First-principles data

When the (100) face of D022 niobium trialuminide (I4/mmm) (d_slab = 9.6 Å) is calculated with HSE06, the density of states within about 0.2 eV of the Fermi energy is 0.260 states/eV per atom.

When monoclinic ordered In0.6Ga0.4P (C2) is calculated with r2SCAN+D3(BJ)-ATM, the theoretical maximum bandgap in the neighbourhood of the Fermi energy is 1.524 eV and the theoretical energy gap between occupied and unoccupied states is 1.524 eV.

When the (010) face of monoclinic La4N2O3 (C2/m) (d_slab = 5.5 Å) is calculated with PBEsol, the EA is 2.0 eV.

When orthorhombic intermetallic RuSn3Pb5 (Amm2) is calculated with rev-vdW-DF2, the cell volume per atom is 29 Å3/atom.